Calculated properties

## Al(Me-amd)(CH3)2 adsorbed on Ru(0001), Me-amd: N,N'-dimethylacetamidinate
rev-vdW-DF2 results
remark: a bond is so stretched that an adsorbate may be little more than its pieces; some starts fell apart, so it may be short-lived
shortest interfacial Al–Ru bond, adsorbate Al to surface Ru: 2.50 Å
shortest interfacial C–Ru bond, adsorbate C to surface Ru: 2.21 Å
shortest interfacial H–Ru bond, adsorbate H to surface Ru: 1.87 Å
shortest interfacial N–Ru bond, adsorbate N to surface Ru: 2.12 Å
d_Al–C of the adsorbed species: 1.97 Å
d_C–H of the adsorbed species: 1.18 Å

## Al(Me-amd)Cl2 adsorbed on Al-terminated RuAl(100), Me-amd: N,N'-dimethylacetamidinate
rev-vdW-DF2 results
shortest interfacial Al–Ru bond, adsorbate Al to surface Ru: 2.47 Å
shortest aluminum-aluminum bond from adsorbate to surface: 2.73 Å
shortest interfacial N–Al bond, adsorbate N to surface Al: 2.04 Å
shortest interfacial Cl–Al bond, adsorbate Cl to surface Al: 2.46 Å
d_Al–N of the adsorbed species: 1.92 Å
maximum C–N bond distance in the adsorbate: 1.46 Å